Q: What does PBE+D3(BJ) give for an atomically thin sheet of LaYGeI<sub>2</sub> [R3m, rhombohedral] (2L) (remark: doubtful)?
A: The ionisation energy is 4.44 eV.

Q: What does EAM (force field) give for tungsten?
A: The polycrystalline longitudinal sound velocity is 5.193 km s⁻¹, the transverse wave speed c<sub>T</sub> in a polycrystalline solid is 2.869 km s⁻¹ and the θ<sub>D</sub>^el is 378.9 K.
In experiments on it, the longitudinal speed of sound is 5221 m/s (293 K), the transverse speed of sound is 2887 m/s, or 2.887 km/s (293 K) and the Debye temperature is 315 K (calorimetric, fit at T near theta/2).